Computed values

Crystal & Space group & Method & Enthalpy of mixing ΔH_mix from the P3m1 end members SnGe3 and SnSi3 [meV atom⁻¹] \\
\hline
trigonal SnSi2Ge & P3m1 & GFN1-xTB (tight binding) & -6.738 \\